DFT results

Within optB88-vdW, the (11-20) surface plane of Sr2CN2F2 (P-3m1, #164) (t_film = 8.0 Å) (remark: doubtful: it includes the strain energy of another functional's geometry) is found to have a surface formation energy of 0.7 J/m².
The (110) surface plane of Al2RhIr (Fm-3m, #225) (t_film = 4.2 Å) was studied in r2SCAN+SOC, where its surface formation energy equals 2.3 J/m².
Within PBEsol, the (010) surface plane of InZnNO (Pmc2_1, #26) (t_film = 11.6 Å) is found to have a surface formation energy of 1.6 J/m².
Within PBEsol, the (100) surface plane of Ga3MgBa (I-4m2, #119) (t_film = 11.3 Å) is found to have a surface formation energy of 0.9 J/m².
The (001) surface plane of Pt6MnMg5 (Immm, #71) (t_film = 6.2 Å) was studied in r2SCAN, where its surface formation energy equals 1.6 J/m².
The (11-20) surface of La3P2 (R-3m) (6.2 Å film) was studied in r2SCAN, where its surface formation energy equals 1.0 J/m².
Within LDA, the (0001) surface plane of Sc3S2 (R-3c, #167) (t_film = 5.8 Å) (remark: doubtful: it includes the strain energy of another functional's geometry) is found to have a surface formation energy of 1.5 J/m².
The (110) surface plane of AlCoY2 (P4/mmm, #123) (t_film = 4.8 Å) was studied in PBEsol, where its surface formation energy equals 1.2 J/m².
Within r2SCAN+SOC, the (110) surface plane of Al2La3Mg (P4/mmm, #123) (t_film = 10.6 Å) is found to have a surface formation energy of 0.9 J/m².
Within HSE06, the (110) surface plane of CuNi2Ti (P4/mmm, #123) (t_film = 10.7 Å) (remark: doubtful: it includes the strain energy of another functional's geometry) is found to have a surface formation energy of 1.8 J/m².
The (010) surface plane of Al4Ni2NbTa (Cm, #8) (t_film = 5.6 Å) was studied in HSE06 (remark: doubtful: it includes the strain energy of another functional's geometry), where its surface formation energy equals 2.0 J/m².
Within SOGGA, the (100) surface plane of InZnLa6 (I4/mmm, #139) (t_film = 13.2 Å) (remark: doubtful: it includes the strain energy of another functional's geometry) is found to have a surface formation energy of 0.8 J/m².
The (001) surface plane of Mo6Ta5Hf (Immm, #71) (t_film = 20.4 Å) was studied in r2SCAN+SOC (remark: doubtful: it includes the strain energy of another functional's geometry), where its surface formation energy equals 2.9 J/m².
Within r2SCAN, the (11-20) surface plane of Zn2LaSrSi2 (P-3m1, #164) (t_film = 4.2 Å) is found to have a surface formation energy of 1.1 J/m².
Within PBEsol, the (010) surface plane of NaHClBr (Cm, #8) (t_film = 4.4 Å) is found to have a surface formation energy of 0.1 J/m².
The (110) surface of Ca2LaY (P4mm) (7.9 Å film) was studied in HSE06 (remark: doubtful: it includes the strain energy of another functional's geometry), where its surface formation energy equals 0.6 J/m².